Computed values

With M05-2X, we obtain for MgTe (P4/nmm) a computed band gap of 4.78 eV. In the lab, MgTe (zincblende, F-43m) shows a band gap of 3.4 eV (direct, low temperature).